Compound; Space group; Case; Theory; Remark; Result
BaF2 (111) surface; -; reaction Ba(CO)* + CO(g) → Ba(CO)2* at a top Ba atom (originally bonded to 7 F), 1.48 nm² supercell; HSE06-D3(BJ)//r2SCAN+rVV10; "not checked against measurements; a state may be metastable"; reaction energy of the ligand's uptake -0.13 eV
gaseous ZrF3; -; name: zirconium trifluoride; G0W0@ωB97X-D3(BJ)//ωB97X-D3(BJ); not checked against measurements; "binding energy of occupied level 1 (counted from the highest, with levels of like energy grouped) 8.0 eV; binding energy of occupied level 2 (counted from the highest, with levels of like energy grouped) 14.9 eV; binding energy of occupied level 3 (counted from the highest, with levels of like energy grouped) 15.4 eV; binding energy of occupied level 4 (counted from the highest, with levels of like energy grouped) 16.0 eV; binding energy of occupied level 5 (counted from the highest, with levels of like energy grouped) 34.7 eV; binding energy of occupied level 6 (counted from the highest, with levels of like energy grouped) 36.2 eV"
one silicon atom on suspended defect-free monolayer 1H-WS2; -; -; r2SCAN+rVV10; not checked against measurements; further energy gain over its best ordinary site (at a site where it displaces an atom of the sheet, at coarser settings) 0.84 eV
additional magnesium atom in the amorphous Zn2SiO4 matrix; -; charge state q = +2, arithmetic mean over cells; DD-PBE0 on r2SCAN geometries; "not checked against measurements; a learned potential made the glass"; barrier to migrate 10 Å from its lowest site 2.07 eV
clean (100) surface of germanium with p(2×2) ordering of buckled dimers; -; "Si atom (in Cl5Si2; bonded to 3 Cl and Si) of reacted Si2Cl6 (split into Cl5Si2 (on Ge) and Cl (on Ge)), at a coverage of 0.78/nm²"; PBEsol ΔSCF on r2SCAN+rVV10 geometries; "not checked against measurements; other products may be lower"; core-level Si 2p3/2 binding-energy shift (relative to Si bonded to 3 Cl and Si in gaseous Si2Cl6) -1.69 eV
hydroxylated monoclinic HfO2(-111), with 2.3 terminal OH, 2.3 bridging OH and 2.3 H2O per nm²; -; recoil ejection of H2O from the surface, single trajectory, recoil energy 1.59 eV, whole H2O group kicked along the outward surface normal, 1 O–Hf bond to the surface, group's O atom 0.25 Å below the topmost atom, 1.31 nm² cell, 0 K; r2SCAN molecular dynamics; may be off, as the trajectory didn't conserve energy well; "gain in potential energy (at 13.3 fs) 0.40 eV; gain in potential energy (at 29.8 fs) 0.84 eV; gain in potential energy (at 49.3 fs) 1.07 eV; gain in potential energy (at 71.8 fs) 1.16 eV; gain in potential energy (at 100.3 fs) 1.21 eV"
splitting of the Ge–N bond of GeF3-NHGe(OH)3 (a molecular model of the oxidised surface of germanium nitride) on reaction with HCl in water; -; reactants plus 3 explicit H2O, preformed etchant complex conc. 1 M, associative mechanism; ωB97M-V/SMD//B3LYP-D4; this method missed its lab check; "Gibbs energy of the reactant complex relative to the separated reactants (25 °C) 18.1 kJ/mol; Gibbs energy of the first intermediate relative to the separated reactants (adduct, 25 °C) -22.1 kJ/mol; Gibbs energy of the second transition state relative to the separated reactants (H transfer, 25 °C) -14.7 kJ/mol; Gibbs energy of the second intermediate relative to the separated reactants (adduct, 25 °C) -26.7 kJ/mol; Gibbs energy of the third transition state relative to the separated reactants (Ge-O forms, 25 °C) -19.1 kJ/mol; Gibbs energy of the third intermediate relative to the separated reactants (adduct, 25 °C) -72.3 kJ/mol"
reaction Ni(acac)2* → Ni(CH3C(O)CHC(CH2)O)(acac)* + H* on Ni/Si-terminated NiSi(111) precovered with 1.3 acac per nm²; -; 1.54 nm² cell, acac: acetylacetonate; optB88-vdW//rev-vdW-DF2; "the same calculation in rev-vdW-DF2 missed its lab check on clean surfaces' barriers; it binds differently on the clean surface"; energy of the transition state less that on the clean surface, both relative to the gas 1.06 eV
SiC; F-43m, no. 216; phosphorus on the silicon sublattice at the Si-core 90° Shockley partial dislocation, Burgers vector 1/6⟨112⟩, line along ⟨110⟩, glide plane (111), core structure: glide set, with the double-period reconstruction, one defect per 12.3 Å of line; DFT-r2SCAN; this method missed its lab check in Si; "binding energy to the dislocation (positive if they attract, Fermi level 0.52 eV above the valence band) 0.72 eV; binding energy to the dislocation (positive if they attract, Fermi level 1.72 eV above the valence band) 0.72 eV"
gas-phase ligand exchange WH2Cp2 + AlI3 → WHCp2I + AlHI2; -; -; PBE0-D3(BJ)//ωB97X-D3(BJ); "not checked against measurements; the saddle lies below the separated products"; activation enthalpy at 298 K (from separated reactants, singlet path) 22.2 kJ/mol
α-cristobalite SiO2(101) with a single-silanol density of 4.9 nm⁻²; -; "band of the skeletal bend at Al bonded to C and three O (mixed with the rock of CH3 bonded to C; one mode per cell) at the reacting site after the step O-SiMe3* + [AlMe2(OiPr)]2 → O-Al2Me3(OiPr)2* + SiMe4 (earlier: SiMe3(NMe2) binds at O-H and loses NMe2 as HNMe2), 1.6 nm² surface cell"; DFT-PBEsol; "not checked against measurements; the product may have lower forms; less sure, as it couples to atoms that were held; rough, from few k-points"; infrared intensity (per cell, summed over both in-plane directions) 19 km/mol
Zn3MgSe4; P-43m, no. 215; Pt_Zn center, chemically ordered alloy, elemental reservoirs (Δμi = 0 for all species); DFT-HSE06; "a hybrid suits this metal reservoir poorly; not checked against measurements"; "formation energy with Fermi level in mid gap 2.84 eV; most stable charge with Fermi level in mid gap 0.00 e; formation energy with Fermi level at valence band top (charge +1) 2.15 eV; formation energy with Fermi level at valence band top (charge 0) 2.84 eV; formation energy with Fermi level at valence band top (charge -1) 4.46 eV; formation energy with Fermi level at valence band top (charge -2) 6.92 eV"
amorphous In-Ga-Zn oxide (In:Ga:Zn = 1:4:1); -; Ga atom (bonded to 5 O at 1.84 to 2.07 Å), defect-free, quenched sample 3; r2SCAN with semicore states; "such values missed their lab check; a learned potential made the glass; the sign means little, as η is near 1"; quadrupole coupling C_Q of ⁷¹Ga -10.8 MHz
1.4×10²¹ cm⁻³ Si-doped GaAlAs2 (P-4m2 host, As-site dopant fraction 6.25%); -; neutral dopants arranged periodically in an ordered alloy, fixed undoped r2SCAN cell, without spin-orbit interaction; LAK on r2SCAN geometries; the same calculation in HSE06 missed its lab check; computed change in the band gap on doping (between the host-like band edges) -0.097 eV
hydroxylated (0001) slab of hexagonal La2O3 bearing 10.0 OH per square nanometer of surface; -; "reaction O-TaCl4* + H2O → O-TaCl3(OH)* + HCl (co-reactant's ligand exchange; following O-H* + TaCl5 → O-TaCl4* + HCl; the grafted Ta is bonded to two O of the surface; one surface proton has also moved), 1.20 nm² supercell"; transition-state theory on HSE06-D3(BJ)//r2SCAN+rVV10; "r2SCAN+rVV10 missed its lab check on barriers; a lower path may exist; the products lie above the transition state; the saddle may be that of another motion"; "log10 of the rate constant of crossing the barrier in s⁻¹ (from the adsorbed state, 300 °C) 7.9; log10 of the rate constant of crossing the barrier in s⁻¹ (from the adsorbed state, 400 °C) 8.8"
C; Fd-3m; W on C's site, net spin 0 μB at charge -2 and 1 μB at charge -3; HISS; an unsure charge correction; "mass-weighted displacement ΔQ between the charge states (-2/-3) 1.90 amu^½ Å; largest displacement of an atom between the charge states (-2/-3) 0.13 Å"
amorphous InZnO_x (In/Zn = 5/1); -; "O atom (bonded to 2 In and 2 Zn; 2.71 Å from the defect) at interstitial H (charge +1; as a hydroxyl; nearest metals In at 2.4 Å, In at 2.6 Å, Zn at 2.8 Å, In at 2.8 Å and In at 2.8 Å)"; HSE06 on r2SCAN geometries; "such values missed their lab check; a learned potential made the glass; the sign means little, as η is near 1"; quadrupole coupling C_Q of ¹⁷O -3.74 MHz
WSi2; I4/mmm, no. 139; vanadium diffusion via vacancies, W sublattice, paired with V_W, rich limits at the elemental references or the onset of spontaneous vacancy formation, other compounds not considered; PBEsol on r2SCAN geometries; "the same calculation in r2SCAN missed its lab check; may not be converged with the cell's size; an upper bound; diffusion in real samples may be far faster"; "activation energy of diffusion with equilibrium vacancies (W-rich) 9.99 eV; activation energy of diffusion with equilibrium vacancies (Si-rich) 8.65 eV"
isolated Nb adatom on TiN(111) with O adsorbed at full coverage on the would-be N sites of the next layer; -; -; r2SCAN+rVV10; "this method missed its lab check on metal adatoms; an idealized termination"; adsorption energy from the free atom (negative if bound) -4.951 eV
corundum (Al2O3); -; C_Al–Y_Al complex, charge 0, spin 1/2, about C1 symmetry, nucleus: O with 1 C at 1.39 Å and 3 Al at 1.99 to 2.20 Å, 1.39 Å from the atom with the most spin; DFT-HSE06; -; "isotropic ¹⁷O hyperfine coupling a -16.2 MHz; axial ¹⁷O hyperfine coupling b (A∥ = a + 2b) -13.8 MHz; quadrupole coupling eQVzz/h of ¹⁷O -9.07 MHz; field-gradient asymmetry η 0.22; net spin on the atom (in its Voronoi cell) 0.069 electrons; net s spin on the atom (in its PAW sphere) 0.002 electrons"
In2O3 (bixbyite), (111) surface, no adsorbates; -; ligand transfer O* + CF4 → O-CF3* + F*, which hands F to a top In atom (originally bonded to 5 O), 1.78 nm² supercell; HSE06-D3(BJ)//r2SCAN+rVV10; "not checked against measurements; the ligand ends on another atom"; "activation barrier (from the adsorbed state) 2.79 eV; transition-state energy (relative to the separated reactants) 2.54 eV; reverse barrier 4.33 eV; overall barrier (largest rise from any state to a later one) 2.79 eV"
bare (10-10) surface of AlN; -; ordered monolayer of the alcohol C10H5F17O (R-OH → RO* + H*, R = 1H,1H,2H,2H-perfluorodecyl, H* on a surface anion), molecular coverage 2.59 nm⁻², 2 per periodic cell; BEEF-vdW on rev-vdW-DF2 geometries; "this kind of calculation missed its lab check; such changes were mostly too negative"; change in work function on coating (the step in the vacuum level, with no band bending) -0.56 eV
H-terminated Si0.5Ge0.5(100)-(2×1) (one H per dimer atom) after adsorption of 6.5 O atoms/nm²; -; removal of one surface atom as SiO(g), 1.23 nm² supercell; RPBE//r2SCAN+rVV10; "not checked against measurements; a rebuilt layer, which a real surface needn't reach; an upper bound; one random arrangement of the alloy"; removal energy (at the easiest site found, with any ligands taken from the surface) 3.90 eV
slab of Pca2_1 Hf0.5Zr0.5O2(001) in contact on both sides with the Co face of short-circuited CoSi2(001) electrodes; -; monodomain ordered-alloy film 8 cation layers thick, fluorite-type CoSi2 strained into registry with it, atomically sharp interfaces, cubic fluorite taken as zero polarization; r2SCAN+rVV10; "the same calculation in HSE06 missed its lab check; the electrode is strained by up to 5.1%"; "electron barrier (interface that the polarization points away from) 1.43 eV; hole barrier (interface that the polarization points toward) 1.61 eV"